Calculated properties

Within r2SCAN, against HSE06's band edges, the H_i defect in rhombohedral LiInO2 (R-3m) is found to have a formation energy of interstitial H⁺ at the valence-band top, from H2 gas of -2.19 eV. Within PBEsol, the (11-20) surface of YPd2Ga (P63/mmc) is found to have a work function of 3.95 eV. Within r2SCAN, tetragonal PbHf7Zr8O32 (I-42m) is found to have a volume of 11.3 Å³ per atom. SrMnO3 (Pnma) was studied in r2SCAN, where its energy of formation equals -2.60 eV per atom. trigonal Mg4V2O9 (P-3c1) was studied in HSE06, where its calculated band gap equals 3.51 eV. Within r2SCAN, Tl2GeO3 (Cmce) is found to have an energy of formation of -1.31 eV per atom. Within r2SCAN, the monoclinic TlAgMg24Cd6O32 (110) surface (Cm) (remark: may be polar) is found to have a surface energy of 1.33 J/m². the orthorhombic CuInZrSe2S (010) surface (Cmcm) was studied in r2SCAN+rVV10, where its surface energy equals 0.33 J/m².